Computed values

* ordered Ga0.75Al0.25P0.5Sb0.25As0.25 (P1, #1): OFR2 (remark: doubtful: it includes the strain energy of another functional's geometry) mixing energy relative to Ga3AlP2Sb2 and Ga3AlP2As2 in the Pm structure 11.37 meV atom⁻¹